DFT results

Compound & System & Theory & Remark & Result \\
\hline
stack of amorphous SiO2 between Ru(0001) electrodes with 1.1 extra O atoms/nm² & interface #1 & LAK & one small model of the interface; the same calculation in HSE06 failed its lab check on electron barriers & hole injection barrier from the electrode Fermi level into the oxide valence band 3.46 eV \\
glassy Al2O3 & reaction Al-O + NH3 → Al-NH2 + H-O of one molecule with one Al-O bond, at one 1.88 Å bond picked for a low transition state, with the attacked Al bonded to 5 O, and the leaving O to 3 Al at angles of 94° and 131° to the bond, before the molecule comes & r2SCAN+rVV10 & a learned potential made the glass & Bader charge on the attacked Al atom 2.51 e; q_Bader(leaving O) -1.67 e \\
clean Ru(0001) & reaction CCTBA → C12H9Co2O6* + H* (by C-H scission; CCTBA = dicobalt hexacarbonyl tert-butylacetylene), cell footprint 1.01 nm², gas pressure set to 10 Pa & transition-state theory on rev-vdW-DF2//r2SCAN+rVV10 & this method missed its lab check on sticking probabilities & base-10 logarithm of the reverse rate coefficient in s⁻¹ at 250 °C 6.0; log10 of the reactive uptake coefficient at 250 °C 0.0 \\
a-TiO2 with a surface OH coverage of 4.1 per nm² & reaction Ru(tmm)(CO)3 → Ru(tmm)(CO)2* + CO (Ru(tmm)(CO)3 = tricarbonyl(trimethylenemethane)ruthenium) at a full inhibitor layer of aniline (bound by aniline + OH* → C6H6N* + H2O; 2.7 per nm²), cell footprint 1.46 nm², gas pressure set to 10 Pa & transition-state theory on r2SCAN+rVV10 & not checked against measurements; from a constrained structure, not a true saddle; one patch of a glass that a learned potential made; with estimated vibrations & lg(A/s⁻¹) for the forward reaction of the adsorbed reactant, T = 250 °C 12.7; log k (base 10, k in s⁻¹) for the surface reaction from the adsorbed state at 250 °C -3.3 \\